Computed values

When Ni7Co in R-3m (on the lattice of Mn7Co) is calculated with HSE06 (remark: doubtful: the cell isn't fully relaxed), the net spin moment is 1.27 μB/atom.
We ran MN15-L on Fe5Co2Ni in F222, no. 22 and found that its net spin moment is 2.33 μB/atom.
We ran PBEsol+U on CoAu3C6N6 in P-31m, no. 162 (remark: doubtful) and found that its electron effective mass is 1.60 m₀.
When BaMgCu in P4/nmm, no. 129 (-2% biaxial strain parallel to (001)) is calculated with PBEsol, the electronic density of states near the Fermi level (within about 0.2 eV) is 0.705 states/eV per atom and the direction-averaged in-plane stress σip (positive for tension) is -0.580 GPa.
When Nb7Mo in P4/mmm, no. 123 (+0.75% biaxial strain parallel to (110)) is calculated with optB86b-vdW, the electronic density of states near the Fermi level (within about 0.2 eV) is 1.317 states/eV per atom.
We ran PBEsol+SOC on Li2MoF6 in P312 and found that its net spin moment is 0.22 μB/atom.
We ran r²SCAN on Fe2BC in P-6m2, no. 187 and found that its net spin moment is 0.32 μB/atom.
We ran GFN1-xTB (tight binding) on B2PAs in R3m, no. 160 (+2.4% biaxial strain parallel to (10-10)) and found that its calculated bandgap is 1.40 eV.
When LaPtAlGe in Cmcm, no. 63 (-1% axial strain in the [010] direction) is calculated with PBEsol, the electronic density of states near the Fermi level (within about 0.2 eV) is 0.626 states/eV per atom, the strain energy per atom is 0.603 meV/atom and the applied uniaxial stress (σ > 0 for tension) is -0.937 GPa.
When PdPt2NiGe2 in P3m1 is calculated with PBEsol, the electronic density of states near the Fermi level (within about 0.2 eV) is 0.400 states/eV per atom.
When Zn2STe in I-42d is calculated with Stillinger-Weber (force field), the elastic stiffness c44 is 44.19 GPa, the Hill-averaged Poisson ratio is 0.332, the longitudinal sound speed in the polycrystalline material is 5.241 km s⁻¹, the S-wave velocity of the polycrystalline material is 2.630 km s⁻¹ and the Debye temperature from elastic constants is 303.7 K.
We ran r²SCAN on MnRu8Pt2Pd in Amm2, no. 38 (remark: not the ground state) and found that its ΔHf is 0.06 eV atom⁻¹.
When Ba2HgS3 in Pnma, no. 62 is calculated with evGW0@r2SCAN, the calculated lowest direct bandgap is 2.624 eV.
When Hf2N2Se in P63/mmc, no. 194 is calculated with vdW-DF3-opt1, the ΔHf is -1.88 eV atom⁻¹.
When lithium hexahydridoplatinate(IV) in Fm-3m, no. 225 (+1% axial strain in the [110] direction) is calculated with LDA, the calculated bandgap is 2.35 eV.
When Na3Mn2BiO6 in C2/m (at 5 GPa) is calculated with PBEsol+DMFT, the largest lasting magnetic moment of any d shell in the paramagnetic regime is 3.900 μB and the largest instantaneous d-electron local moment is 3.971 μB.